First-principles data

Ba4CuSb3O12 (space group Im-3m) / r²SCAN / L*: 42 / CIELAB a*: -2 / CIE b*: -7 / CIELAB chroma C*: 7
Rh2AgZn9 (space group P4/mmm) / r²SCAN / L*: 81 / CIELAB a*: 3 / CIE b*: 11 / CIELAB chroma C*: 12
Sc6MgPd5 (space group Immm, #71) / r²SCAN / L*: 70 / CIELAB a*: 7 / CIE b*: 14 / CIELAB chroma C*: 15
Sc3CuAu2 (space group P4/mmm) / r²SCAN / L*: 65 / CIELAB a*: 15 / CIE b*: 10 / CIELAB chroma C*: 18
YIrSi2 (space group Immm, #71) / r²SCAN / L*: 72 / CIELAB a*: -2 / CIE b*: 7 / CIELAB chroma C*: 7
Ta3V3C (space group Fd-3m, #227) / r²SCAN / L*: 81 / CIELAB a*: -1 / CIE b*: 4 / CIELAB chroma C*: 4
YMg2Sb2 (space group P-3m1, #164) / r2SCAN+rVV10 / L*: 67 / CIELAB a*: -7 / CIE b*: 2 / CIELAB chroma C*: 7
V (space group Im-3m) / r²SCAN / L*: 78 / CIELAB a*: -4 / CIE b*: 2 / CIELAB chroma C*: 4
Ba3CaY3Te8 (space group R-3m, #166) / r2SCAN+rVV10 / L*: 55 / CIELAB a*: 1 / CIE b*: -13 / CIELAB chroma C*: 13
SrMg2Cu2Ge2 (space group R-3m, #166) / r²SCAN / L*: 72 / CIELAB a*: 1 / CIE b*: -2 / CIELAB chroma C*: 3
CaMgPt2Ga4 (space group Amm2, #38) / r²SCAN / L*: 81 / CIELAB a*: 0.00 / CIE b*: 6 / CIELAB chroma C*: 6
SrCuAu4Ga2 (space group R-3m, #166) / r²SCAN / L*: 87 / CIELAB a*: 2 / CIE b*: 9 / CIELAB chroma C*: 9
ordered Zr2In0.5Al0.5N (space group P-6m2, #187) / r²SCAN / L*: 78 / CIELAB a*: -2 / CIE b*: -2 / CIELAB chroma C*: 3
In2GaBi (space group P4/mmm) / r2SCAN+rVV10 / L*: 94 / CIELAB a*: 1 / CIE b*: -1 / CIELAB chroma C*: 1
MgNi2Ga5 (space group Immm) / r²SCAN / L*: 82 / CIELAB a*: 3 / CIE b*: 5 / CIELAB chroma C*: 6
MgPt2In (space group Pmm2) / r²SCAN / L*: 82 / CIELAB a*: -2 / CIE b*: 7 / CIELAB chroma C*: 7
Ni2Pt2Cu (space group Immm, #71) / r²SCAN / L*: 86 / CIELAB a*: 1 / CIE b*: 5 / CIELAB chroma C*: 5
Pd4CuSb (space group C2/m) / r²SCAN / L*: 81 / CIELAB a*: 1 / CIE b*: 5 / CIELAB chroma C*: 5
CoNi9Ge2 (space group P4/mmm, #123) / r²SCAN / L*: 86 / CIELAB a*: 0.00 / CIE b*: 4 / CIELAB chroma C*: 4
NiRhAuSn (space group F-43m, #216) / r²SCAN / L*: 75 / CIELAB a*: 1 / CIE b*: 3 / CIELAB chroma C*: 3
Ti2AlN (space group R-3m, #166) / r²SCAN / L*: 77 / CIELAB a*: -1 / CIE b*: -2 / CIELAB chroma C*: 2
Ru2AlSn (space group Fm-3m, #225) / r²SCAN / L*: 70 / CIELAB a*: -4 / CIE b*: -4 / CIELAB chroma C*: 5
GdAuAl4Ge2 (space group R-3m) / r²SCAN / L*: 75 / CIELAB a*: -1 / CIE b*: -2 / CIELAB chroma C*: 3
Pr3Cu4Sn4 (space group Immm, #71) / r²SCAN / L*: 75 / CIELAB a*: -1 / CIE b*: -1 / CIELAB chroma C*: 1